Compound; Space group; Case; experimental value; Method; Result
indium antimonate; Cmcm, #63; -; -; r²SCAN; atomic volume 14.5 Å3/atom
CaVO2H; P4/mmm; -; -; HSE06; enthalpy of formation -2.28 eV per atom
ordered Mg0.25Hg0.75S; R3m, #160; -; -; LDA; atomic volume 24.2 Å3/atom
LaSnSbO6; P-31c, #163; -; -; MACE-MPA-0 (machine-learned potential); "transverse sound velocity v_t of the polycrystalline aggregate 2.991 km s⁻¹; Debye temperature Θ_D from the average sound velocity 407.4 K"
TaPtSi; F-43m; -; -; HSE03; "N(E) within ~0.2 eV of E_F 0.987 states/eV per atom; mean Fermi velocity ⟨v_F⟩ 3.627 10⁵ m/s"
Pt2Cu2Zn; R-3m, #166; -; -; WC; N(E) within ~0.2 eV of E_F 0.450 states/eV per atom
Fe6PtPd; Fm-3m, #225; uniaxial strain ∥ [001]: +1.5%, transverse dimensions constant; -; WC; "N(E) within ~0.2 eV of E_F 1.059 states/eV per atom; spin polarization P close to the Fermi level -69.77 %; maximum site-projected spin moment 2.720 Bohr magnetons; elastic strain energy 2.095 meV atom⁻¹; σ_uniaxial (tensile > 0) 3.154 GPa"
Fe5Co2Ni5; C2/m, #12; sheared by +2.25% between the [010] and [001] axes; -; r²SCAN; "N(E) within ~0.4 eV of E_F 0.648 states/eV per atom; spin polarization P close to the Fermi level -59.41 %; maximum site-projected spin moment 3.043 Bohr magnetons; elastic strain energy 2.154 meV atom⁻¹; shear component of the stress tensor 2.710 GPa"
AuPO2; Pm, #6; -; -; r2SCAN+D3(BJ); computed electronic band gap 0.29 eV
C18H10Cl2O2S2; P-1; -; -; HSE06+D3; longest O–X distance (X = first-shell neighbor) 1.224 Å
Li; Im-3m; -; band gap = 0 eV (bcc, a metal, no gap); r²SCAN; computed electronic band gap 0.00 eV
Zr3SSe2Te3; P3m1, #156; -; -; rMS-RPBEl; N(E) within ~0.2 eV of E_F 0.201 states/eV per atom